First-principles data

## PdPt2Ni [#123]
PBEsol results
cell volume per atom: 13.8 Å³/atom

## ordered Cd0.5Hg0.25Zn0.25Te [#6]
HSE06 results
remark: doubtful: it includes the strain energy of another functional's geometry
Cd3ZnTe4–Hg3ZnTe4 mixing energy (Pm endmembers as reference): 0.881 meV per atom